compound & space group & case & theory & remark & result \\
\hline
tellurobismuthite (Bi$_{2}$Te$_{3}$) & - & substitutional Be impurity at the Bi site (BeBi) & DD-RSH-CAM + a hydrogenic model with r²SCAN's band mass & spin-orbit coupling matters here, and is left out; this method missed its lab check & (0/−) thermodynamic transition level above the valence band edge 0.00 eV; (0/−) thermodynamic transition level below the conduction band edge 0.70 eV \\
gaseous Se(OH)(OEt) & - & name: ethoxo(hydroxo)selenium & binary-encounter-Bethe (BEB) theory on G0W0 levels//ωB97X-D3(BJ) & not checked against measurements & total electron-impact ionization cross section at 10 eV 0.226 Å²; total electron-impact ionization cross section at 12 eV 0.726 Å²; total electron-impact ionization cross section at 15 eV 2.00 Å²; total electron-impact ionization cross section at 20 eV 4.85 Å²; total electron-impact ionization cross section at 30 eV 9.10 Å²; total electron-impact ionization cross section at 50 eV 12.7 Å² \\
AlH(CH$_{3}$)$_{2}$/RhAl(110) adsorption system (Al/Rh-terminated, 3.0 PF$_{3}$/nm² preadsorbed) & - & 1.01 nm² surface supercell & rev-vdW-DF2 & this method missed its lab check on clean surfaces; a bond is so stretched that an adsorbate may be little more than its pieces & adsorption energy relative to that on the clean surface (positive = destabilized) 0.25 eV \\
Rh interstitial in a-ZrSiO$_{4}$ & - & charge state +2, E$_{F}$ at midgap, averaged over the lowest-energy site of each cell & r²SCAN+rVV10 on r²SCAN geometries & not checked against measurements; a learned potential made the glass & formation energy in the Rh-rich limit (bulk Rh reference) 2.20 eV; formation energy with μ_Rh set to the energy of an isolated Rh atom -3.59 eV \\
pristine (110) surface of rutile SnO$_{2}$ & - & ordered monolayer of the phosphonic acid C6H7O3P (R-PO(OH)2 → RPO3H* + H*, R = phenyl, H* on a surface anion) & r²SCAN+rVV10 on rev-vdW-DF2 geometries & not checked against measurements; sensitive to the slab's thickness; a small difference, which magnifies errors; at one density or more, a proton has passed between the heads, so the equation gives their average form; at one density or more, protons moved, so the layer isn't quite the equation's product & differential reaction energy per molecule from 2.33 to 3.11 molecules/nm² (negative = favorable) -2.4 eV \\
additional S atom in a-MoN & - & averaged over structural models, ZPE neglected & PBEsol on rescaled r²SCAN geometries & not checked against measurements; a most stable site has a host atom moved to another place, and a lower one may have been missed; a cell of the glass isn't fully settled; a learned potential made the glass & incorporation energy per atom at the most stable site (triplet S$_{2}$ gas reference) -1.70 eV \\
heavily vanadium-doped ZnO (P63mc, 6.25% of the zinc replaced, 2.6×10²¹ dopant atoms/cm³) & - & periodically doped with neutral impurities, r2SCAN cell parameters from before doping, excluding SOC & LAK on r²SCAN geometries & not checked against measurements & mean energy of the lowest V d resonance in the majority spin channel of the conduction band relative to the VBM 3.54 eV; lower band edge of the lowest majority-channel V d resonance in the conduction band with respect to the VBM 3.17 eV; top of the lowest vanadium d level, majority spin, in the conduction band, above the valence band edge 3.82 eV; occupation of the lowest majority-spin V d state in the CB 0.0 %; V-projected weight of the lowest spin-majority V d state in the conduction band 68 % \\
bare (10$\bar{1}$0) face of AlN & - & surface Al atom (bonded to 3 N, and to C of the adsorbate; 0.2 Å above the adsorbate-free surface's top heavy atom) beside reacted hexafluorobutadiene (split into 3 × F (on Al) and C4F3 (on Al and N)), adsorbed at an areal density of 1.08/nm² & HSE06 ΔSCF on r²SCAN+rVV10 geometries & its lab check passed, but had no case like this; its calibration, in a metal, may not carry over; other products may be lower & E$_{B}$(Al 2p3/2) (adsorbate-free surface E$_{vac}$ = 0, calibrated to one experimental line) 77.82 eV \\
otherwise H-terminated Si(001)-2×1 & - & band of the rock of SiH3 bonded to Si (mixed with the motion of the slab's own bonds; 4 modes per cell) at the reacting site after the step Si2H6(g) → SiH3* + SiH3* (at the two atoms of one dimer (bare Si and bare Si)), 2.4 nm² supercell & rev-vdW-DF2 & not checked against measurements; the product may have lower forms & infrared intensity I$_{⊥}$ (per cell, field perpendicular to the surface plane) 0.9 km/mol \\
F-covered Ru(10$\bar{1}$0) (1.1 F atoms per nm² on the terrace) & - & etch step *Ru + *F → RuF(g) (the Ru is an adatom, and takes F from the terrace), surface unit cell of 0.92 nm² & rev-vdW-DF2//r²SCAN+rVV10 & not checked against measurements; its electronic state is in doubt; r2SCAN+rVV10's magnetism here may be an artefact; the open-shell product is less sure; the saddle may be that of another motion & overall barrier including desorption (largest rise from any state to a later one) 6.27 eV \\
monolayer of PtS$_{2}$ atop a polar Ga$_{2}$Te$_{3}$ monolayer isostructural with α-In$_{2}$Se$_{3}$ & - & 2×2 on √3×√3 R30°, polar layer lattice-matched by strain and polarized away from PtS$_{2}$, contact on its octahedral side & rev-vdW-DF2 & not checked against measurements; rough, as the gap is nearly or fully closed & CBO (PtS$_{2}$ CBM minus polar-layer CBM) 0.579 eV; vacuum-aligned CBM of PtS$_{2}$ (vacuum reference below the polar layer) -3.841 eV \\
the gas-phase ligand exchange Mo(CH2CHCH2)4 + AlCl3 → Mo(CH2CHCH2)3Cl + Al(CH2CHCH2)Cl2 & - & - & PBE0-D3(BJ) on a saddle from the learned potential OrbMol-v2 & not checked against measurements; DFT didn't confirm this saddle & electronic energy of the transition state for step 1 of 2 on the singlet pathway relative to the separated reactants -27.9 kJ mol⁻¹ \\
gas-phase dissociative electron attachment e⁻ + Mg(OiPr)2 → Mg(OiPr) + OiPr⁻ & - & - & B2GP-PLYP-D3(BJ)//ωB97X-D3(BJ) & not checked against measurements & thermodynamic threshold energy at 0 K 2.33 eV \\
amorphous Ga-Zn oxide (Ga:Zn = 2:1) & - & O atom (neighbours Ga at 1.89 Å (which has 3 O), Ga at 1.89 Å (4 O), Zn at 1.95 Å (4 O); 3.06 Å from the defect) at an O vacancy (charge 0; the missing O was bonded to 3 Ga; nearest metals Ga at 1.3 Å, Ga at 1.8 Å, Ga at 2.9 Å, Zn at 3.4 Å and Ga at 3.5 Å) & HSE06 ΔSCF on r²SCAN geometries & not checked against measurements; a learned potential made the glass; includes a lasting rearrangement of the glass & oxygen 1s core-level binding energy minus its mean value in the film without defects -0.49 eV \\
bilayer of HfSSe (S-Hf-Se from the bottom) on GaSe sliding from AbbA BcA to AbbA CaB stacking & - & stacking sequence read from the bottom up, capital letters denote anions, lattice-matched by strain & optB86b-vdW & not checked against measurements; sensitive to the choice of valence shells & interlayer binding energy (in AbbA BcA stacking) 19.99 meV/Å²; barrier to slide out of AbbA BcA stacking 20.03 meV per unit cell; sliding barrier per area (out of AbbA BcA stacking) 1.671 meV/Å²; sliding energy barrier from AbbA CaB stacking 6.73 meV per unit cell; peak interlayer shear stress (out of AbbA BcA stacking) 336 MPa \\
amorphous oxide with a metal composition of In:Ga:Zn = 5:1:6 & - & Zn atom (bonded to 5 O; 3.60 Å from the defect) at an O vacancy holding two H (charge 0; as two H on metals; the missing O was bonded to 1 In and 2 Zn; nearest metals Zn at 1.9 Å, In at 2.1 Å, Zn at 2.1 Å, Zn at 2.8 Å and Zn at 3.0 Å) & LAK on r²SCAN geometries & such values missed their lab check; a learned potential made the glass; includes a lasting rearrangement of the glass & ⁶⁷Zn NMR quadrupolar coupling parameter C_Q 13.1 MHz \\
corundum (Al$_{2}$O$_{3}$) & - & substitutional Ge impurity at the Al site neighboring a substitutional Ge impurity at the Al site (GeAl–GeAl), charge -1, spin 1/2, about C1 symmetry, nucleus: Ge with 6 O at 1.90 to 2.14 Å, part of the defect and with the most spin & DD-PBE0 on HSE06 geometries & this charge is never the stable one; the isotropic part lacks core polarization & ⁷³Ge isotropic HF parameter a -1549 MHz; ⁷³Ge axial hyperfine parameter b (defined by A∥ = a + 2b) -3.17 MHz \\
TS2 of aqueous HF/H$_{3}$PO$_{4}$ etching of the Si-N bond in Si(NH$_{2}$)(OH)$_{2}$-NHSiH$_{3}$, a silicon nitride cluster & - & 3 further explicit waters, etchant at 1 mol/L, its parts already together, associative path; at this point: H transfer & B3LYP-D4/C-PCM & - & Si-N bond distance (bond to the leaving group) 1.803 Å; imaginary frequency (absolute value) 866 cm-1 \\
aqueous Sc(OH)$_{2}$(H$_{2}$O)-NHSc(OH)$_{2}$(H$_{2}$O) + HF$_{2}$⁻ reaction (Sc–N cleavage, ScN cluster model) & - & 3 additional explicit water molecules, 1 M etchant, pathway in which the metal first binds the incoming group & ωB97M-V/SMD//B3LYP-D4 & this method missed its lab check; the metal has fewer neighbors than in many solids, so may react far more easily than its film; the metal may hold too few waters; ωB97M-V's barriers on metals are below measured ones; forms with a further bridge, which can be much lower, were left out & Gibbs free energy of activation ΔG‡ at 25 °C for the greatest climb from the reactants or any previously reached minimum 46.9 kJ mol⁻¹; log10(k$_{Eyring}$/s⁻¹) per bond at 25 °C with 1 mol/L etchant 4.6 \\
amorphous In-Zn oxide (In:Zn = 1:1) & - & O atom (bonded to 3 In at 2.08 to 2.15 Å), defect-free, quenched sample 6 & LAK on r²SCAN geometries & such values missed their lab check; a learned potential made the glass & C_Q(¹⁷O) 4.88 MHz \\
amorphous InGaZnO$_{4}$ surface carrying 6.9 × 10¹⁴ OH/cm² & - & band of the O-H stretch of hydrogen-bonded OH bonded to Ga and In (one mode per cell) at the reacting site before the step O-H* + WF6 → O-WF5* + HF, 1.2 nm² supercell & DFT-PBEsol & such values missed their lab check in r2SCAN+rVV10; one small patch, and a learned potential made the glass & ν̃_harm 3112 cm-1 \\
α-cristobalite SiO$_{2}$(101) surface with 4.9 single silanol groups per nm² & - & band of the Si-O stretch of O bonded to Hf and Si (mixed with the Hf-O stretch of O bonded to Hf and Si; one mode per cell) at the reacting site after the step Hf-O-H* + Hf(NMe2)4 → Hf-O-Hf(NMe2)3* + HNMe2 (earlier: HfCl4 binds at O-H and loses Cl as HCl, then H2O replaces the grafted group's Cl with OH, releasing HCl (three times)), 1.6 nm² supercell & r²SCAN+rVV10 & such values missed their lab check in r2SCAN+rVV10; the product may have lower forms & ν̃_harm 1048 cm-1; harmonic wavenumber with deuterium substituted for hydrogen 1042 cm-1 \\
zinc-blende ZnSe & F-43m & Ge on Zn's site, neutral & PBEsol (partly with r²SCAN force constants) + T-matrix and Boltzmann transport & the same calculation in r2SCAN missed its lab check; from a small supercell, whose images affect the defect strongly & κ$_{L}$ at 300 K with 1 × 10¹⁷ defects/cm³ 18.1 W/m-K; phonon thermal conductivity at 300 K and a defect density of 1 × 10¹⁸ cm⁻³ 17.4 W/m-K; κ$_{L}$ at 300 K with 1 × 10¹⁹ defects/cm³ 14.8 W/m-K; lattice heat conductivity for 1 × 10²⁰ defects per cubic centimetre at 300 K 9.85 W/m-K; phonon heat conductivity for 1 × 10²¹ defects per cubic centimeter at 300 K 4.74 W/m-K \\
tetragonal SrTiO3 & I4/mcm & Zn on Ti's site, charge -1, spin 1/2, about C1 symmetry, nucleus: O with 1 Ti at 1.82 Å, 1 Zn at 2.05 Å and 4 Sr at 2.68 to 2.84 Å, 2.93 Å from the atom with the most spin, mean of 2 alike & DFT-HSE06 & this charge is never the stable one; some of the distortion may be the host's own & smallest-magnitude principal value of the ¹⁷O hyperfine tensor -0.94 MHz; oxygen-17 hyperfine interaction tensor eigenvalue with the middle absolute value -0.98 MHz; largest-magnitude principal value of the ¹⁷O hyperfine tensor -6.57 MHz; A$_{iso}$^core(¹⁷O) 1.45 MHz \\